{"formula": "a-Al₂O₃ with an OH site density of 7.2 sites/nm²", "case": "inhibitor layer of CF3COOH (bound by CF3COOH + OH* → C2O2F3* + H2O), 1.11 nm² surface unit cell", "xc": "ωB97M-V//r2SCAN+rVV10", "remark": "r2SCAN+rVV10 missed its lab check on layers' densities and losses; one patch of a glass that a learned potential made; the slab has a lower form", "maximum coverage before sites run out or added molecules gain over 0.9 eV less than the first [molecules per nm²]": 3.6}
{"formula": "a-SiO₂ with an OH site density of 4.1 sites/nm²", "case": "inhibitor layer of 1,3-dimethylimidazol-2-ylidene (bound by IMe + H* → C5H9N2*), 1.45 nm² surface unit cell", "xc": "ωB97M-V//r2SCAN+rVV10", "remark": "r2SCAN+rVV10 missed its lab check on layers' densities and losses; one more molecule would fit; one patch of a glass that a learned potential made; the slab has a lower form", "maximum coverage before sites run out or added molecules gain over 0.6 eV less than the first [molecules per nm²]": 0.7}
{"formula": "amorphous Si3N4 with 4.3 NH2 and 4.3 NH per nm²", "case": "inhibitor layer of dichlorodimethylsilane (bound by SiMe2Cl2 + H* → SiC2H6Cl* + HCl), 1.16 nm² cell", "xc": "rev-vdW-DF2//r2SCAN+rVV10", "remark": "r2SCAN+rVV10 missed its lab check on layers' densities and losses; one patch of a glass that a learned potential made; the slab has a lower form", "maximum coverage before sites run out or added molecules gain over 0.5 eV less than the first [molecules per nm²]": 2.6}
{"formula": "bare Ru(0001)", "case": "inhibitor layer of 1,3-diisopropylimidazol-2-ylidene (bound by IiPr → C9H15N2* + ½ H2), 1.57 nm² cell", "xc": "optB88-vdW//r2SCAN+rVV10", "remark": "r2SCAN+rVV10 missed its lab check on layers' densities and losses", "maximum coverage before sites run out or added molecules gain over 2.0 eV less than the first [molecules per nm²]": 1.9}
{"formula": "clean W(110)", "case": "inhibitor layer of diethyl disulfide (bound by Et2S2 → 2 C2H5S*), 1.48 nm² surface unit cell", "xc": "RPBE//r2SCAN+rVV10", "remark": "r2SCAN+rVV10 missed its lab check on layers' densities and losses", "maximum coverage before sites run out or added molecules gain over 2.1 eV less than the first [molecules per nm²]": 2.0}
{"formula": "aminated m-HfO₂(001) with 3.8 bridging NH₂/nm² and 3.8 bridging OH/nm²", "case": "inhibitor layer of butanethiol (bound by BuSH + NH2* → C4H9S* + NH3), 1.06 nm² surface unit cell", "xc": "rev-vdW-DF2//r2SCAN+rVV10", "remark": "r2SCAN+rVV10 missed its lab check on layers' densities and losses; the slab has a lower form", "maximum coverage before sites run out or added molecules gain over 0.5 eV less than the first [molecules per nm²]": 3.8}